| Crystal | Space group | Theory | Remark | Result |
|---|---|---|---|---|
| Li3H2F | Immm | PET-MAD-S 1.6 (machine-learned potential) | - | Voigt–Reuss–Hill shear modulus 46.00 GPa; Young's modulus (Voigt–Reuss–Hill average) 104.1 GPa; isotropic Poisson ratio (VRH) 0.131; longitudinal acoustic velocity (polycrystalline average) 8.659 km/s; polycrystalline transverse sound velocity 5.641 km/s; elastic Debye temperature θD 920.3 K |
| Mo₂GaC | R3m, no. 160 | SevenNet-0 (machine-learned potential) | - | Voigt–Reuss–Hill shear modulus 50.53 GPa; Young's modulus (Voigt–Reuss–Hill average) 138.3 GPa; elastic stiffness coefficient c11 250.8 GPa; elastic stiffness coefficient c12 129.3 GPa; elastic stiffness coefficient c13 139.4 GPa; elastic stiffness coefficient c33 263.9 GPa |
| Ba₂CuAu | R3m, no. 160 | PET-OMat-S (machine-learned potential) | - | Voigt–Reuss–Hill shear modulus 6.54 GPa; Young's modulus (Voigt–Reuss–Hill average) 16.01 GPa; elastic stiffness coefficient c11 41.99 GPa; elastic stiffness coefficient c12 16.37 GPa; elastic stiffness coefficient c13 1.44 GPa; elastic stiffness coefficient c33 5.75 GPa |
| Pt₃TeO₂Se₃ | Cm, no. 8 | rVV10 | - | Voigt–Reuss–Hill shear modulus 27.94 GPa; Young's modulus (Voigt–Reuss–Hill average) 70.48 GPa; ω_max(Γ) of the simulation cell 439.6 cm-1; isotropic Poisson ratio (VRH) 0.261; longitudinal acoustic velocity (polycrystalline average) 3.068 km/s; polycrystalline transverse sound velocity 1.744 km/s |
| Al6GaSb3As4 | R3m | SevenNet-l3i5 (machine-learned potential) | - | Voigt–Reuss–Hill shear modulus 24.35 GPa; Young's modulus (Voigt–Reuss–Hill average) 63.89 GPa; elastic stiffness coefficient c11 89.56 GPa; elastic stiffness coefficient c12 37.36 GPa; elastic stiffness coefficient c13 38.78 GPa; elastic stiffness coefficient c33 101.7 GPa |
| Hf₂Mo | P3̄m1, no. 164 | SevenNet-l3i5 (machine-learned potential) | - | Voigt–Reuss–Hill shear modulus 9.75 GPa; Young's modulus (Voigt–Reuss–Hill average) 28.53 GPa; elastic stiffness coefficient c11 158.0 GPa; elastic stiffness coefficient c12 136.9 GPa; elastic stiffness coefficient c13 113.0 GPa; elastic stiffness coefficient c33 136.6 GPa |
| BeAu₂SiTe₄ | I4̄, no. 82 | PBEsol | - | Voigt–Reuss–Hill shear modulus 24.47 GPa; Young's modulus (Voigt–Reuss–Hill average) 64.70 GPa; elastic stiffness coefficient c11 84.00 GPa; elastic stiffness coefficient c12 51.25 GPa; elastic stiffness coefficient c13 49.95 GPa |
| Ti₄NiCu | P4/mmm, no. 123 | EAM (force field) | doubtful: it relaxed to a cell whose proportions differ from the given one's by over 8% | Voigt–Reuss–Hill shear modulus 37.14 GPa; Young's modulus (Voigt–Reuss–Hill average) 100.5 GPa; elastic stiffness coefficient c11 128.6 GPa; elastic stiffness coefficient c12 104.2 GPa; elastic stiffness coefficient c13 108.2 GPa; elastic stiffness coefficient c33 131.4 GPa |
| GaAlNAs | P222₁, no. 17 | PET-OMat-S (machine-learned potential) | - | Voigt–Reuss–Hill shear modulus 53.93 GPa; Young's modulus (Voigt–Reuss–Hill average) 136.1 GPa; isotropic Poisson ratio (VRH) 0.262; theoretical Vickers hardness (Hv, empirical model) 8.143 GPa; longitudinal acoustic velocity (polycrystalline average) 5.997 km/s; polycrystalline transverse sound velocity 3.408 km/s |
| Mg2HfTiAg8 | Immm | PET-OMAD-S (machine-learned potential) | - | Voigt–Reuss–Hill shear modulus 33.63 GPa; Young's modulus (Voigt–Reuss–Hill average) 91.18 GPa; ω_max(Γ) of the simulation cell 246.4 cm-1; energy relative to the composition-weighted average of MgTiAg₄ and MgHfAg₄ in their Cmmm forms 0.601 meV atom⁻¹; isotropic Poisson ratio (VRH) 0.356; longitudinal acoustic velocity (polycrystalline average) 4.043 km/s |
| CsNaZn2Sb2 | P-3m1 | SevenNet-l3i5 (machine-learned potential) | - | Voigt–Reuss–Hill shear modulus 12.48 GPa; Young's modulus (Voigt–Reuss–Hill average) 31.81 GPa; elastic stiffness coefficient c11 65.02 GPa; elastic stiffness coefficient c12 27.99 GPa; elastic stiffness coefficient c13 11.32 GPa; elastic stiffness coefficient c33 21.00 GPa |
| LaCoGa₃ | I4mm, no. 107 | PET-OMat-S (machine-learned potential) | - | Voigt–Reuss–Hill shear modulus 31.06 GPa; Young's modulus (Voigt–Reuss–Hill average) 82.01 GPa; elastic stiffness coefficient c11 127.3 GPa; elastic stiffness coefficient c12 28.18 GPa; elastic stiffness coefficient c13 64.91 GPa; elastic stiffness coefficient c33 120.1 GPa |
| Rb₄HI₃ | Cmmm, no. 65 | MACE-MPA-0 (machine-learned potential) | - | Voigt–Reuss–Hill shear modulus 5.30 GPa; Young's modulus (Voigt–Reuss–Hill average) 13.71 GPa; ω_max(Γ) of the simulation cell 341.3 cm-1; isotropic Poisson ratio (VRH) 0.294; longitudinal acoustic velocity (polycrystalline average) 2.334 km/s; polycrystalline transverse sound velocity 1.260 km/s |
| Sc₅AlN₆ | P3̄m1, no. 164 | r2SCAN | - | Voigt–Reuss–Hill shear modulus 159.8 GPa; Young's modulus (Voigt–Reuss–Hill average) 385.7 GPa; elastic stiffness coefficient c11 441.0 GPa; elastic stiffness coefficient c12 120.8 GPa; elastic stiffness coefficient c13 94.11 GPa |
| TiRu₂IrAl₂ | Cmmm, no. 65 | PET-OMat-S (machine-learned potential) | - | Voigt–Reuss–Hill shear modulus 110.4 GPa; Young's modulus (Voigt–Reuss–Hill average) 282.2 GPa; isotropic Poisson ratio (VRH) 0.278; longitudinal acoustic velocity (polycrystalline average) 6.049 km/s; polycrystalline transverse sound velocity 3.353 km/s; elastic Debye temperature θD 461.5 K |
| ordered BiSbS₁.₅Te₁.₅ | R3̄m, no. 166 | LDA | - | Voigt–Reuss–Hill shear modulus 26.96 GPa; Young's modulus (Voigt–Reuss–Hill average) 67.81 GPa; elastic stiffness coefficient c11 94.36 GPa; elastic stiffness coefficient c12 31.61 GPa; elastic stiffness coefficient c13 31.24 GPa; elastic stiffness coefficient c33 56.28 GPa |
| Zr₄PdPt | P4/mmm, no. 123 | EAM (force field) | - | Voigt–Reuss–Hill shear modulus 26.55 GPa; Young's modulus (Voigt–Reuss–Hill average) 74.44 GPa; elastic stiffness coefficient c11 137.1 GPa; elastic stiffness coefficient c12 114.7 GPa; elastic stiffness coefficient c13 124.7 GPa; elastic stiffness coefficient c33 139.4 GPa |
| HgZnS2 | Cm | Stillinger-Weber (force field) | - | Voigt–Reuss–Hill shear modulus 23.67 GPa; Young's modulus (Voigt–Reuss–Hill average) 64.32 GPa; isotropic Poisson ratio (VRH) 0.358; longitudinal acoustic velocity (polycrystalline average) 4.182 km/s; polycrystalline transverse sound velocity 1.964 km/s; elastic Debye temperature θD 233.7 K |
| K₂Li₂ThO₄ | C2/m, no. 12 | PBEsol | - | Voigt–Reuss–Hill shear modulus 23.34 GPa; Young's modulus (Voigt–Reuss–Hill average) 60.40 GPa; isotropic Poisson ratio (VRH) 0.294; longitudinal acoustic velocity (polycrystalline average) 4.208 km/s; polycrystalline transverse sound velocity 2.274 km/s |
| CrMo₂Ir₆Zn₃ | Cmmm, no. 65 | MACE-MPA-0 (machine-learned potential) | - | Voigt–Reuss–Hill shear modulus 117.3 GPa; Young's modulus (Voigt–Reuss–Hill average) 306.1 GPa; ω_max(Γ) of the simulation cell 224.0 cm-1; energy relative to the composition-weighted average of MoIr₂Zn and CrIr₂Zn in their P4/mmm forms 13.44 meV atom⁻¹; isotropic Poisson ratio (VRH) 0.304; longitudinal acoustic velocity (polycrystalline average) 5.196 km/s |
| ordered Sn₀.₃₇₅Ge₀.₂₅Si₀.₃₇₅ | Cm, no. 8 | PET-OMat-S (machine-learned potential) | - | Voigt–Reuss–Hill shear modulus 36.04 GPa; Young's modulus (Voigt–Reuss–Hill average) 88.22 GPa; ω_max(Γ) of the simulation cell 362.5 cm-1; energy relative to the composition-weighted average of Ge₅Si₃ and Sn₅Si₃ in their Cm forms 25.86 meV atom⁻¹; isotropic Poisson ratio (VRH) 0.224; theoretical Vickers hardness (Hv, empirical model) 5.442 GPa |
| AgSe₂O₅ | C2/c, no. 15 | SevenNet-0+D3(BJ) (machine-learned potential) | - | Voigt–Reuss–Hill shear modulus 9.14 GPa; Young's modulus (Voigt–Reuss–Hill average) 23.29 GPa; isotropic Poisson ratio (VRH) 0.274 |
| AuAlSe₂ | P4₂/m, no. 84 | PET-MAD-S 1.6 (machine-learned potential) | - | Voigt–Reuss–Hill shear modulus 6.71 GPa; Young's modulus (Voigt–Reuss–Hill average) 17.21 GPa; elastic stiffness coefficient c11 16.15 GPa; elastic stiffness coefficient c12 7.97 GPa; elastic stiffness coefficient c13 7.21 GPa; elastic stiffness coefficient c33 56.10 GPa |
| ordered HgS₀.₈Te₀.₂ | I4̄m2, no. 119 | Stillinger-Weber (force field) | - | Voigt–Reuss–Hill shear modulus 20.14 GPa; Young's modulus (Voigt–Reuss–Hill average) 54.47 GPa; elastic stiffness coefficient c11 86.69 GPa; elastic stiffness coefficient c12 43.28 GPa; elastic stiffness coefficient c13 52.49 GPa; elastic stiffness coefficient c33 83.04 GPa |